* HgThF6 in P21/m, element: F, temperature: 800, vacancies: 2: PET-MAD, by classical dynamics base-10 logarithm of the fluorine tracer diffusivity D* (or its upper bound) at 800 K and 2% vacancies on the F sublattice, by MD using a universal MLIP -6.20 cm²/s, log σ_ion (or upper bound) for F from uMLIP MD at T = 800 K and 2% F-site vacancy concentration -0.94 S/cm, E_a for F diffusion (2% F-site vacancies, uMLIP-MD) 0.38 eV